Computed values

Within r2SCAN+rVV10, C13H7Cl3O2 (No. 2) is found to have a bulk modulus of 10 GPa. Within r2SCAN meta-GGA, Y7Pt2S2 (No. 44) is found to have a bulk modulus of 67 GPa. Within r2SCAN meta-GGA, V5PdPt4 (No. 123) is found to have a bulk modulus of 210 GPa. Sr2Pt4Ga3Sn (P-4m2) was studied in r2SCAN meta-GGA, where its bulk modulus equals 104 GPa. Within r2SCAN meta-GGA, Cr3AlC (Pm-3m) is found to have a bulk modulus of 160 GPa. Within r2SCAN meta-GGA, LaYSc2Co (P4/mmm) is found to have a bulk modulus of 58 GPa. Within r2SCAN+U, Mg2CoTa2O8 (C2/c) is found to have a bulk modulus of 156 GPa. PtZn2Ga (No. 194) was studied in r2SCAN meta-GGA, where its bulk modulus equals 134 GPa.